Computed values

According to r²SCAN+rVV10, a ferroelectric o-phase (Pca21) Hf0.5Zr0.5O2 (001) layer between two grounded N-terminated TiN (111) contacts (8 cation planes thick, ordered alloy, rock-salt TiN strained to fit the film, abrupt single-domain model, polarization counted from cubic fluorite, with 1/2 O added for each outermost cation at its top interface, polarized toward the top interface, at the interface that the polarization points toward) (remark: not checked against measurements; an electrode reconstructed) has an areal density of O(film)–Ti(electrode) contacts of 5.0 per nm², a shortest distance from a film oxygen atom to an electrode titanium atom of 1.84 Å, an avg. contact length, film O to electrode Ti of 1.86 Å, an areal density of Hf(film)–Ti(electrode) contacts of 5.0 per nm², a shortest distance from a film hafnium atom to an electrode titanium atom of 3.42 Å and an avg. contact length, film Hf to electrode Ti of 3.54 Å.